r2SCAN+rVV10 predicts that a loss peak (mostly the Mo-N stretch of N bonded to Mo and Si) in the infrared difference spectrum (after less before, reacting groups only, field normal to the surface, 20 cm-1 line width) of the step N-MoCl4* + NH3 → N-MoCl3(NH2)* + HCl (earlier: MoCl5 binds at N-H and loses Cl as HCl; one surface proton had also moved) on β-Si3N4(0001) with 6.0 NH2 and 6.0 NH per nm² (1.5 nm² cell) (remark: such values missed their lab check in r2SCAN+rVV10; the product may have lower forms) has a harmonic wavenumber of 1094 cm-1.
transition-state theory on rev-vdW-DF2//r2SCAN+rVV10 predicts that the etch step (*Ge)SiCl3 + Cl(g) → *Ge• + SiCl4(g) (Cl• breaking the last Si-Ge back bond, from the Si side; once the site has reacted with 2 Cl2; Ge in place of two of the site's Si neighbours) on Si(100)-(2×1), with one Cl on each dimer atom (1.18 nm² cell) (remark: r2SCAN+rVV10 missed its lab check on barriers; includes the strain of a crowded layer; semilocal DFT tends to lower or remove radicals' barriers) has a log10 of the rate constant of crossing the barrier in s⁻¹ (from the adsorbed state, 25 °C) of 7.5, a log10 of the rate constant of crossing the barrier in s⁻¹ (from the adsorbed state, 250 °C) of 9.7 and a log10 of the rate constant of crossing the barrier in s⁻¹ (from the adsorbed state, 600 °C) of 10.9.
r2SCAN-D4//ωB97X-D3(BJ) predicts that dissociative electron capture by SnF yielding Sn⁻ + F in the gas phase (remark: not checked against measurements) has a thermochemical threshold energy at 0 K of 3.62 eV.
transition-state theory on RPBE-D3(0) on r2SCAN+rVV10 geometries predicts that a single H₂O molecule on a pristine freestanding hexagonal SiO₂ bilayer (remark: not checked against measurements; rough, by a factor of ten or more; no tunnelling) has a log10 of the rate of crossing the barrier through the sheet in s⁻¹ (per opening, from the gas at 1 bar, 25 °C) of -2.5 and a log10 of the rate of crossing the barrier through the sheet in s⁻¹ (per opening, from the gas at 1 bar, 400 °C) of 1.6.